DFT results

Calculations on α-lithium aluminate(11-20) surface (4.2 Å film) with r²SCAN (remark: doubtful: it includes the strain energy of another functional's geometry) yield a surface energy of 2.45 J/m2.
With rev-vdW-DF2, we obtain for MnFeP2S6 (C2) a mean spacing of the layers of 6.293 Å.
Calculations on neutral interstitial silver in B1 silver chloride (32-atom cell, Ag-rich) with PBE+D3 (remark: doubtful: it includes the strain energy of another functional's geometry) yield a formation energy of 1.58 eV.
Calculations on trigonal CoNiRu(11-20) surface (P3m1, no. 156) (3.9 Å film) with GGA-PBEsol yield a net magnetic moment of 0.88 μB/atom.
Calculations on the neutral tin vacancy (next to 2 S and 4 Se) in a sheet of S<sub>3</sub>Se<sub>3</sub>Sn<sub>2</sub>Ta (27-atom cell) with r²SCAN (remark: doubtful) yield a work function of 6.28 eV.
Calculations on trigonal N<sub>2</sub>TaW(11-20) surface (P3m1, no. 156) (4.5 Å film) with GGA-PBE (remark: doubtful: it includes the strain energy of another functional's geometry) yield a surface energy of 1.36 J/m2.
Calculations on a neutral aluminum-on-ruthenium antisite (next to 8 Al, 3 Cu and 3 Ru) in orthorhombic Al<sub>2</sub>CuRu (Cmmm, no. 65) (32-atom cell) with GGA-PBEsol yield a mean outward shift of the defect site's first shell of neighbours of 0.056 Å and a largest shift of a host atom of 0.201 Å.
With HSE06@PBE, we obtain for rhombohedral alumina(11-20) surface (R3m, no. 160) (4.5 Å film) a theoretical smallest direct gap of 4.854 eV. In experiments on bulk Al2O3 (α (corundum), R-3c), the band gap is 9.0 eV (approximate value).